{"formula": "orthorhombic MoWNb", "sg": "Fmm2", "case": "+2.4% equibiaxial strain in (001)", "xc": "PET-OMat-S (machine-learned potential)", "energy relative to the unstrained cell [meV/atom]": 18.80, "mean in-plane stress, positive in tension [GPa]": 7.295}
{"formula": "orthorhombic ordered In0.8Ga0.2As", "sg": "Imm2", "case": "[010]–[100] shear strain: +0.75%", "xc": "GGA-PBEsol", "energy relative to the unstrained cell [meV/atom]": 0.071, "shear stress [GPa]": 0.138}